- YHfPt₂ (P2₁/m): DFT-r2SCAN reflectance (450 nm) 42 %, reflectance (550 nm) 56 %, reflectance (633 nm) 59 %, reflectance (650 nm) 58 %
- Pt4Ag (R-3m): DFT-r2SCAN reflectance (450 nm) 66 %, reflectance (550 nm) 71 %, reflectance (633 nm) 74 %, reflectance (650 nm) 75 %
- TaRhB (Cmcm): DFT-r2SCAN reflectance (450 nm) 51 %, reflectance (550 nm) 57 %, reflectance (633 nm) 58 %, reflectance (650 nm) 58 %
- Na₃Pd₃In₂ (P-62m): DFT-r2SCAN reflectance (450 nm) 53 %, reflectance (550 nm) 50 %, reflectance (633 nm) 48 %, reflectance (650 nm) 47 %
- La₂AuSb (Cmcm): r2SCAN+rVV10 reflectance (450 nm) 38 %, reflectance (550 nm) 39 %, reflectance (633 nm) 41 %, reflectance (650 nm) 40 %
- EuPb (P4/mmm): DFT-r2SCAN reflectance (450 nm) 46 %, reflectance (550 nm) 54 %, reflectance (633 nm) 56 %, reflectance (650 nm) 55 %
- YRh₂Al (Fm-3m): DFT-r2SCAN reflectance (450 nm) 46 %, reflectance (550 nm) 35 %, reflectance (633 nm) 51 %, reflectance (650 nm) 57 %
- Ti₃Nb₂Rh₂ (I4/mmm): DFT-r2SCAN reflectance (450 nm) 51 %, reflectance (550 nm) 54 %, reflectance (633 nm) 68 %, reflectance (650 nm) 68 %
- LaPt₂Ga (Pnma): DFT-r2SCAN reflectance (450 nm) 51 %, reflectance (550 nm) 56 %, reflectance (633 nm) 55 %, reflectance (650 nm) 55 %
- NbZnGa₂ (P4/mmm): DFT-r2SCAN reflectance (450 nm) 43 %, reflectance (550 nm) 46 %, reflectance (633 nm) 49 %, reflectance (650 nm) 49 %
- Y₂Cu₂Au (P4/mbm): DFT-r2SCAN reflectance (450 nm) 35 %, reflectance (550 nm) 55 %, reflectance (633 nm) 64 %, reflectance (650 nm) 64 %
- YPd6Cu6 (Immm): DFT-r2SCAN reflectance (450 nm) 54 %, reflectance (550 nm) 55 %, reflectance (633 nm) 59 %, reflectance (650 nm) 60 %
- CaPd₂Au₁₀ (Fmmm): DFT-r2SCAN reflectance (450 nm) 51 %, reflectance (550 nm) 56 %, reflectance (633 nm) 60 %, reflectance (650 nm) 61 %
- La₃TiP₅ (P6₃/mcm): DFT-r2SCAN reflectance (450 nm) 45 %, reflectance (550 nm) 43 %, reflectance (633 nm) 47 %, reflectance (650 nm) 47 %
- Hf₆CN₅ (C2/m): DFT-r2SCAN reflectance (450 nm) 70 %, reflectance (550 nm) 89 %, reflectance (633 nm) 92 %, reflectance (650 nm) 92 %
- Ba₂Au₅Zn₅ (Pmmm): DFT-r2SCAN reflectance (450 nm) 62 %, reflectance (550 nm) 71 %, reflectance (633 nm) 74 %, reflectance (650 nm) 74 %
- CoAl2 (P-62m): DFT-r2SCAN reflectance (450 nm) 46 %, reflectance (550 nm) 43 %, reflectance (633 nm) 46 %, reflectance (650 nm) 47 %
- Ni6Sn2Si (P-62m): DFT-r2SCAN reflectance (450 nm) 49 %, reflectance (550 nm) 56 %, reflectance (633 nm) 60 %, reflectance (650 nm) 61 %
- CaSc₂ (P4/nmm): DFT-r2SCAN reflectance (450 nm) 42 %, reflectance (550 nm) 59 %, reflectance (633 nm) 62 %, reflectance (650 nm) 62 %
- Ca₂Zn₃ (Cmcm): DFT-r2SCAN reflectance (450 nm) 68 %, reflectance (550 nm) 73 %, reflectance (633 nm) 76 %, reflectance (650 nm) 77 %
- Ba₄Sn₅Ge₂ (P2/m): DFT-r2SCAN reflectance (450 nm) 44 %, reflectance (550 nm) 44 %, reflectance (633 nm) 46 %, reflectance (650 nm) 46 %
- SrYGa₄ (I-4m2): DFT-r2SCAN reflectance (450 nm) 43 %, reflectance (550 nm) 42 %, reflectance (633 nm) 45 %, reflectance (650 nm) 46 %
- CdPd₂PtO₆ (Cmmm): DFT-r2SCAN reflectance (450 nm) 39 %, reflectance (550 nm) 46 %, reflectance (633 nm) 47 %, reflectance (650 nm) 48 %
- Mg₃Rh₂Au (Cmmm): DFT-r2SCAN reflectance (450 nm) 53 %, reflectance (550 nm) 60 %, reflectance (633 nm) 62 %, reflectance (650 nm) 63 %